DFT results

According to r2SCAN, a N atom occupying an O lattice site in periclase (MgO) (charge +4, Cs symmetry, local vibrational mode: the 4th highest of 4, mainly a stretch of Mg-N) (remark: its lab check passed, but had no case like this; may lie within the host's longitudinal optical band) has an isotopic shift in harmonic frequency on replacing the defect's ¹⁴N with ¹⁵N of -5.7 cm⁻¹ and an isotope shift of the harmonic wavenumber (²⁶Mg in place of ²⁴Mg at a Mg 1.96 Å from the defect's N) of -7.3 cm-1. According to LAK on r²SCAN geometries, an O atom (bonded to 3 Ga; 3.45 Å from the defect) at an O vacancy holding two H (charge +2; as one H on metal and a hydroxyl; the missing O was bonded to 3 Ga; nearest metals Ga at 1.9 Å, Ga at 2.3 Å, Ga at 2.5 Å, Ga at 2.7 Å and Ga at 2.9 Å) in Ga2O3 in the amorphous phase (remark: such values missed their lab check; a learned potential made the glass) has a C_Q(¹⁷O) of 5.02 MHz.